Calculated properties

| compound | symmetry | system | functional | remark | result |
|---|---|---|---|---|---|
| Mo3RuN4 | P-6m2 | Mn substituting for Mo (site 4 of 4), 5.56% Mn | PBEsol | - | density of states within about 0.4 eV of the Fermi energy 0.559 states/eV per atom; spin polarization near the Fermi level 3.95 %; largest single-site spin moment (m_max) 2.604 μB |
| double perovskite PtNiLa2O6 | - | neutral lanthanum vacancy, 40-atom host supercell, chemical potentials taken from the elemental phases | r²SCAN | - | energy of formation 11.76 eV |
| Sr5Mg4Zn | P4/mmm | (101) surface, 8.0 Å film | BEEF-vdW | - | work function Φ 3.04 eV |
| Au3Ge2 | P-1 | (010)-oriented surface, d_slab = 21.0 Å | LDA | - | density of states within about 0.2 eV of the Fermi energy 0.357 states/eV per atom |
| Hf3Ti4C3N4 | I4mm | - | PET-MAD-S 1.6 (machine-learned potential) | - | G_Hill 165.0 GPa; Hill Young's modulus EH 402.1 GPa; C11 447.9 GPa; C12 176.5 GPa; C13 93.34 GPa; C33 520.3 GPa |
| AlZn2NaSeS3 | Cm | - | optB88-vdW | - | formation energy per atom -1.19 eV/atom |
| MnRuCoGa | F-43m | (110) surface, 6.1 Å film | r²SCAN | - | average nearest-neighbor distance ⟨dNN⟩ 2.474 Å; slab thickness between the outermost nuclei 4.380 Å; minimum interatomic distance 2.416 Å |
| Ni3Mg2P | P6_3/mmc | (10-10)-oriented surface, d_slab = 8.5 Å | PBEsol+DMFT | - | largest long-lived d-shell local moment in the paramagnetic state 0.079 μB; largest instantaneous d-shell moment m_inst 0.950 μB; QP mass enhancement 1.272 |
| ZnScY2 | P4mm | neutral scandium vacancy, 32-atom host supercell, chemical potentials taken from the elemental phases | N12 | doubtful: it includes the strain energy of another functional's geometry | energy of formation 2.21 eV |
| Cu4AgDy | F-43m | iron at the copper position, substituted fraction x = 1/16 | PBEsol | doubtful | energy of substitution 0.86 eV |
| ordered Mg0.5Zn1.5LaAl2 | P-4m2 | - | r2SCAN+D3(BJ) | - | density of states within about 0.4 eV of the Fermi energy 0.312 states/eV per atom |
| Al3B3P4As2 | Cm | In substituting for B (next to 1 As and 3 P), 1 in 6 | SCAN0 | - | theoretical maximum bandgap in the neighbourhood of the Fermi energy 1.928 eV; theoretical energy gap between occupied and unoccupied states 1.928 eV |